| Crystal | Case | Method | Remark | ¹⁷O quadrupole coupling C_Q (eQV_zz/h) [MHz] | Asymmetry parameter of the nuclear quadrupole interaction |
|---|---|---|---|---|---|
| low-density amorphous InGaZnO4 (5.53 g/cm³) | O atom (bonded to 1 In, 2 Ga and 1 Zn at 1.90 to 2.19 Å), no defects, quench #2 | DFT-r2SCAN | such values missed their lab check; a learned potential made the glass | 3.28 | 0.33 |